Simulation summary

wurtzite ZnO with Ce on 4.17% of the cation sites and compensating vacancies on 4.17% of the cation sites (stress-free, one quasi-random Zn44Ce2O48 cell) was studied in r2SCAN+rVV10, where its mean in-plane Born effective charge of Zn (plane normal to c) equals 2.08 e, its mean Z*33 of Zn (3 ∥ c) equals 2.14 e, its mean in-plane Born effective charge of Ce (plane normal to c) equals 4.70 e, its mean Z*33 of Ce (3 ∥ c) equals 5.27 e, its mean in-plane Born effective charge of O (plane normal to c) equals -2.10 e and its mean Z*33 of O (3 ∥ c) equals -2.18 e.